1T-TaSe2 (P-3m1), sheet, 4 layers by PBE+D3(BJ) -> cleavage energy E<sub>cl</sub> 0.64 J/m²
GaAlSb<sub>2</sub> (Cm), Sb<sub>i</sub><sup>0</sup> center, calculated in a cell of 36 atoms by LDA -> calculated energy of the lowest unoccupied state relative to the highest occupied state 0.000 eV
RuMo (R-3m) by GGA-PBE -> cell parameter a 2.763 angstrom, c 13.48 angstrom, density 11.02 g/cm³, average distance from each atom to its closest neighbor 2.755 angstrom, minimum atomic pair distance r<sub>min</sub> 2.755 angstrom
GeBiSbTe4 (R3m, rhombohedral), freestanding sheet, 1 monolayer by r²SCAN+rVV10 (remark: doubtful) -> conduction band minimum below the vacuum level 4.36 eV
Ca<sub>2</sub>MgCdN<sub>2</sub>I<sub>2</sub> (Cmm2), Mg<sub>Ca</sub><sup>0</sup> center, 32-atom supercell, elemental reference states by GGA-PBEsol -> E<sub>f</sub> 0.83 eV
TiIrSi<sub>2</sub> (Pmc2<sub>1</sub>) by r²SCAN (remark: doubtful: it includes the strain energy of another functional's geometry) -> enthalpy of formation -0.55 eV atom⁻¹
AuCuSn2 (R3), neutral Cu vacancy (site 3 of 3), 24-atom cell by revPBE -> DOS within ~0.4 eV of E<sub>F</sub> 0.373 states/eV per atom
SbP (Aem2), sheet, 1 layer by PET-OMat-S (machine-learned potential) (remark: doubtful: it includes the strain energy of another functional's geometry) -> enthalpy of formation 0.24 eV atom⁻¹
Mg<sub>3</sub>Sc, (111)-oriented slab, ≈8 Å thick, Mg → Al substitution at the outermost Mg sites by GGA-PBE -> DOS within ~0.2 eV of E<sub>F</sub> 0.917 states/eV per atom
CoSbO4 (Imma), (110) surface, 4.2 Å film by PBE+rVV10L -> calculated minimum direct band gap 0.543 eV
Sn<sub>4</sub>GeSeTe<sub>4</sub> (R3m), (11-20) surface, thickness t = 4.3 Å by GGA-PBEsol -> surface energy 0.27 J/m²
NaAg<sub>3</sub>Li<sub>4</sub>S<sub>4</sub> (P-43m), Pb<sub>Li</sub> center (site 1 of 2), Pb doping level: 12.5% by HSE06 -> calculated widest DOS gap near the Fermi level E<sub>F</sub> 1.579 eV, calculated energy of the lowest unoccupied state relative to the highest occupied state 0.000 eV